DFT results

DFT-PBEsol predicts that InBNAs [P3m1] has a lattice constant a of 3.434 Å, a lattice constant c of 5.791 Å, a density of 6.023 g/cm³, a mean distance to the nearest neighbour of 1.841 Å and a mean distance from As to its 3 nearest neighbours of 2.134 Å.
DFT (r2SCAN) predicts that S substituting for Sb (site 3 of 6) in Ga7AsSb6 [Cm] (1 in 18) has a lattice constant a of 7.432 Å, a lattice constant b of 4.288 Å, a lattice constant c of 24.55 Å, a mean distance from the doped site to its 4 nearest neighbours of 2.522 Å and a change in volume per atom of -0.659 %.
DFT (LDA) gives ordered AlP0.8As0.2 [R3m] a lattice constant a of 3.877 Å and a lattice constant c of 47.48 Å.
DFT-PBE gives In2GaAlN4 [P3m1] a lattice constant a of 3.367 Å and a lattice constant c of 11.06 Å.
DFT-PBEsol gives iodine on a lattice site (ISe) in selenium [P3_121] (site fraction 1/27) a lattice constant a of 4.035 Å, a lattice constant c of 5.226 Å, a mean distance from the doped site to its 2 nearest neighbours of 2.821 Å and a change in volume per atom of 1.726 %.
DFT-PBE predicts that silver cobalt oxide [P6_3/mmc] has a lattice constant a of 2.892 Å and a lattice constant c of 24.81 Å.
DFT (r2SCAN) gives an aluminum-on-zinc substitution (AlZn) in ordered Zn0.25Cd0.75O [P-43m] (site fraction 1/4) a lattice constant a of 4.939 Å, a mean distance from the doped site to its 4 nearest neighbours of 1.790 Å and a change in volume per atom of -0.883 %.
DFT-PBEsol predicts that a fluorine-on-oxygen substitution (FO) (site 4 of 5) in ordered W0.75Mo0.25O3 [Amm2] (site fraction 1/24) has a lattice constant a of 5.313 Å, a lattice constant b of 10.63 Å, a lattice constant c of 7.818 Å, a mean distance from the doped site to its nearest neighbour of 1.997 Å and a change in volume per atom of -0.296 %.
r2SCAN+D3(BJ) predicts that an antimony-on-tellurium substitution (SbTe) (next to 1 Hf and 2 Ti) in HfTiSe2Te2 [Pm] (site fraction 1/8) has a lattice constant a of 6.472 Å, a lattice constant b of 3.739 Å, a lattice constant c of 6.457 Å, a mean distance from the doped site to its 3 nearest neighbours of 2.855 Å and a change in volume per atom of -0.708 %.
DFT-PBE predicts that PbTiO2S [P4mm] has a lattice constant a of 3.836 Å and a lattice constant c of 5.830 Å.
DFT-PBEsol predicts that InGaAsSb [Pmm2] has a lattice constant a of 4.287 Å, a lattice constant b of 4.326 Å and a lattice constant c of 6.124 Å.
DFT-PBEsol predicts that a zinc-on-cadmium substitution (ZnCd) (next to 1 Se and 3 Te) in ordered CdSe0.5Te0.5 [R3m] (site fraction 1/14) has a lattice constant a of 4.431 Å, a lattice constant c of 21.66 Å, a mean distance from the doped site to its 4 nearest neighbours of 2.573 Å and a change in volume per atom of -1.500 %.
DFT-PBEsol predicts that Cd2ZnTe3 [I-4m2] has a lattice constant a of 4.479 Å and a lattice constant c of 19.19 Å.
DFT-PBEsol predicts that In4PAs3 [Pmm2] has a lattice constant a of 4.264 Å, a lattice constant b of 8.536 Å and a lattice constant c of 6.044 Å.
DFT-PBEsol predicts that a germanium-on-silicon substitution (GeSi) in HfPdSi [Pnma] (site fraction 1/8) has a lattice constant a of 6.528 Å, a lattice constant b of 3.860 Å, a lattice constant c of 7.534 Å, a mean distance from the doped site to its 9 nearest neighbours of 2.667 Å and a change in volume per atom of 0.558 %.
DFT (r2SCAN) gives AuGa2 [Fm-3m] a lattice constant a of 6.104 Å. Experimentally, it has a = 6.06 Å (C1 (fluorite or antifluorite type)).
DFT-PBEsol predicts that CoNiSi4 [R-3m] has a lattice constant a of 3.771 Å, a lattice constant c of 18.48 Å, a density of 5.032 g/cm³, a mean distance to the nearest neighbour of 2.291 Å and a shortest distance between two atoms of 2.276 Å.
DFT-PBEsol predicts that Sn substituting for Ga in MnGa4 [R-3m] (1 in 24) has a lattice constant a of 7.841 Å, a lattice constant c of 4.850 Å, a mean distance from the doped site to its 2 nearest neighbours of 2.489 Å and a change in volume per atom of 1.485 %.
DFT (r2SCAN) gives Cu substituting for Ir in Zr2Ir [I4/mcm] (1 in 8) a lattice constant a of 6.526 Å, a lattice constant c of 5.673 Å, a mean distance from the doped site to its 10 nearest neighbours of 2.806 Å and a change in volume per atom of -1.341 %.
DFT-PBEsol gives Mn3Sn [P6_3/mmc] a lattice constant a of 5.367 Å, a lattice constant c of 4.248 Å, a density of 8.884 g/cm³, a mean distance to the nearest neighbour of 2.494 Å and a shortest distance between two atoms of 2.430 Å.
DFT-PBE gives ordered Mg0.5Zn0.5O [Cm] a lattice constant a of 11.86 Å, a lattice constant b of 3.300 Å and a lattice constant c of 7.741 Å.
DFT-PBE gives Ag substituting for Zn in NiZnSn2 [P-3m1] (under -2% of biaxial strain in the (0001) plane, 25% Ag) a lattice constant a of 4.156 Å, a lattice constant c of 5.246 Å, a mean distance from the doped site to its 8 nearest neighbours of 2.816 Å and a change in volume per atom of 2.053 %.
DFT-PBEsol predicts that Mn substituting for Rh in RhAl3 [Pm-3m] (1 in 8) has a lattice constant a of 3.839 Å, a mean distance from the doped site to its 12 nearest neighbours of 2.693 Å and a change in volume per atom of -0.268 %.
DFT-PBEsol gives ordered Zr0.5Ti0.5O2 [I4_1/a] a lattice constant a of 4.943 Å, a lattice constant c of 10.39 Å, a density of 5.314 g/cm³, a mean distance to the nearest neighbour of 1.896 Å and a shortest distance between two atoms of 1.849 Å. In experiments on Zr0.5Ti0.5O2 (orthorhombic, Pbcn), the density is 5.15 g/cm³ (theoretical density from unit cell).